Simulation summary

Q: What does DFT (r2SCAN) give for LiZr$_{3}$Pd$_{2}$N [P4/mmm]?
A: The elongation of the Wulff shape is 1, the flatness of the minimum-surface-energy crystal shape is 1.24, the fractional area of the dominant set of symmetry-equivalent faces on the Wulff polyhedron is 28 %, the ⟨γ⟩_Wulff is 1.42 J/m^2, the formation energy E$_{f}$ of 5 nm NPs is -0.736 eV/atom and the sphericity (Wulff construction) is 0.91.

Task: estimate the DFT (r2SCAN) result for CsLiB$_{2}$C$_{14}$ [P2/m].
Answer: elongation of the Wulff shape 1.04, flatness of the minimum-surface-energy crystal shape 8.6, fractional area of the dominant set of symmetry-equivalent faces on the Wulff polyhedron 81 %, ⟨γ⟩_Wulff 0.73 J/m^2 and sphericity (Wulff construction) 0.47

Q: What does DFT (r2SCAN) give for Mg$_{6}$B$_{14}$O$_{26}$(SO$_{4}$) [R3]?
A: The elongation of the Wulff shape is 1.

Task: estimate the DFT (r2SCAN) result for AlF3 [P4/nmm] (remark: with most of the surface rearranged).
Answer: elongation of the Wulff shape 1, flatness of the minimum-surface-energy crystal shape 1.02, fractional area of the dominant set of symmetry-equivalent faces on the Wulff polyhedron 40 %, ⟨γ⟩_Wulff 1.09 J/m^2, formation energy E$_{f}$ of 5 nm NPs -3.747 eV/atom and sphericity (Wulff construction) 0.96

Task: estimate the DFT (r2SCAN) result for GaSi$_{23}$ [Pm$\bar{3}$n] (remark: with most of the surface rearranged).
Answer: elongation of the Wulff shape 1, flatness of the minimum-surface-energy crystal shape 1, ⟨γ⟩_Wulff 1.05 J/m^2, formation energy E$_{f}$ of 5 nm NPs 0.310 eV/atom and sphericity (Wulff construction) 0.97

Q: What does r²SCAN+U give for Ni$_{4}$GeO$_{6}$ [P$\bar{3}$m1]?
A: The elongation of the Wulff shape is 1, the flatness of the minimum-surface-energy crystal shape is 1.01, the ⟨γ⟩_Wulff is 1.32 J/m^2 and the formation energy E$_{f}$ of 5 nm NPs is -1.337 eV/atom.

Q: What does DFT (r2SCAN) give for monoclinic HfO$_{2}$ [P2$_{1}$/c]?
A: The elongation of the Wulff shape is 1.05, the flatness of the minimum-surface-energy crystal shape is 1.12, the fractional area of the dominant set of symmetry-equivalent faces on the Wulff polyhedron is 48 %, the ⟨γ⟩_Wulff is 1.40 J/m^2, the formation energy E$_{f}$ of 5 nm NPs is -3.666 eV/atom and the sphericity (Wulff construction) is 0.89.

Task: estimate the DFT (r2SCAN) result for Co$_{2}$Pt$_{9}$ [I4/mmm].
Answer: elongation of the Wulff shape 1, flatness of the minimum-surface-energy crystal shape 1.18, ⟨γ⟩_Wulff 1.77 J/m^2, formation energy E$_{f}$ of 5 nm NPs 0.133 eV/atom and sphericity (Wulff construction) 0.92

Task: estimate the DFT (r2SCAN) result for MgC$_{2}$ [P4$_{2}$/mnm].
Answer: elongation of the Wulff shape 1, flatness of the minimum-surface-energy crystal shape 1.78, fractional area of the dominant set of symmetry-equivalent faces on the Wulff polyhedron 47 %, ⟨γ⟩_Wulff 0.61 J/m^2, formation energy E$_{f}$ of 5 nm NPs 0.381 eV/atom and sphericity (Wulff construction) 0.82

Q: What does r²SCAN+rVV10 give for CsMgH$_{3}$ [Pmmn]?
A: The elongation of the Wulff shape is 1.07, the flatness of the minimum-surface-energy crystal shape is 1.08, the fractional area of the dominant set of symmetry-equivalent faces on the Wulff polyhedron is 21 %, the ⟨γ⟩_Wulff is 0.40 J/m^2, the formation energy E$_{f}$ of 5 nm NPs is -0.310 eV/atom and the sphericity (Wulff construction) is 0.94.

Task: estimate the DFT (r2SCAN) result for RbHf5N6 [P-3m1].
Answer: elongation of the Wulff shape 1, flatness of the minimum-surface-energy crystal shape 4.82, fractional area of the dominant set of symmetry-equivalent faces on the Wulff polyhedron 73 %, ⟨γ⟩_Wulff 0.78 J/m^2, formation energy E$_{f}$ of 5 nm NPs -1.587 eV/atom and sphericity (Wulff construction) 0.61

Task: estimate the DFT (r2SCAN) result for Rb$_{3}$Ti$_{8}$O$_{8}$N$_{4}$ [P2$_{1}$/m].
Answer: elongation of the Wulff shape 1.42, flatness of the minimum-surface-energy crystal shape 4.49, fractional area of the dominant set of symmetry-equivalent faces on the Wulff polyhedron 73 %, ⟨γ⟩_Wulff 0.49 J/m^2, formation energy E$_{f}$ of 5 nm NPs -2.420 eV/atom and sphericity (Wulff construction) 0.57

Q: What does DFT (r2SCAN) give for Na$_{2}$Si$_{2}$O$_{5}$ [P2$_{1}$/c]?
A: The elongation of the Wulff shape is 1.18, the flatness of the minimum-surface-energy crystal shape is 2.48, the fractional area of the dominant set of symmetry-equivalent faces on the Wulff polyhedron is 58 %, the ⟨γ⟩_Wulff is 0.74 J/m^2, the formation energy E$_{f}$ of 5 nm NPs is -2.632 eV/atom and the sphericity (Wulff construction) is 0.75.

Q: What does DFT (r2SCAN) give for TiCl$_{3}$F [I4$_{1}$/a] (remark: with most of the surface rearranged)?
A: The elongation of the Wulff shape is 1.

Task: estimate the r²SCAN+rVV10 result for Rb5Ag42 [P4/mmm].
Answer: elongation of the Wulff shape 1, flatness of the minimum-surface-energy crystal shape 6.53, fractional area of the dominant set of symmetry-equivalent faces on the Wulff polyhedron 78 %, ⟨γ⟩_Wulff 0.29 J/m^2, formation energy E$_{f}$ of 5 nm NPs 0.118 eV/atom and sphericity (Wulff construction) 0.54

Task: estimate the r²SCAN+rVV10 result for La$_{6}$As$_{2}$Te$_{3}$Se [C2/m].
Answer: elongation of the Wulff shape 1.02, flatness of the minimum-surface-energy crystal shape 1.03, ⟨γ⟩_Wulff 0.69 J/m^2, formation energy E$_{f}$ of 5 nm NPs -1.759 eV/atom and sphericity (Wulff construction) 0.81